{"formula": "Pt2Co3Cu3", "sg": "R-3m", "case": "1 + 1 superlattice", "xc": "EAM (force field)", "bulk modulus [GPa]": 178}
{"formula": "TiTaRe2Mo2", "sg": "Pm", "case": "2 + 2 superlattice", "xc": "r²SCAN", "volume [Å³/atom]": 16.5}
{"formula": "Mn2Co4SiGe", "sg": "P4/mmm", "case": "1 + 1 superlattice", "xc": "DFT-LDA", "magnetocrystalline anisotropy per volume (positive for an easy axis) [MJ/m³]": 0.050, "orbital moment of the most magnetic element [μB]": 0.017, "Poisson's ratio (Hill average)": 0.308, "longitudinal speed of sound in a polycrystal [km/s]": 6.839, "transverse speed of sound in a polycrystal [km/s]": 3.603, "elastic Debye temperature [K]": 544.4}
{"formula": "HfZrCu2Ga2", "sg": "P-6m2", "case": "2 + 2 superlattice", "xc": "MACE-MPA-0 (machine-learned potential)", "energy of formation [eV/atom]": -0.43}
{"formula": "LaNi", "sg": "P63/mmc", "xc": "WC", "remark": "doubtful: it includes the strain energy of another functional's geometry", "energy of formation [eV/atom]": -0.12, "measured": "LaNi (Cmcm): formation enthalpy -49.6 kJ/mol (298 K, high temperature calorimetry)"}
{"formula": "Hf2RhAu3", "sg": "P4mm", "xc": "rMS-RPBEl", "energy of formation [eV/atom]": -0.76}
{"formula": "zinc-blende ZnS", "xc": "PBEsol+D3(BJ)", "hole mass (harmonic mean over directions) [m_e]": 0.358, "measured": "hole mass 0.59 m_e (zincblende, 300 K)"}
{"formula": "La2Rh2Pd2BiSbAs2", "sg": "P21/m", "case": "2 + 2 superlattice", "xc": "GGA-PBEsol", "energy of formation [eV/atom]": -0.93}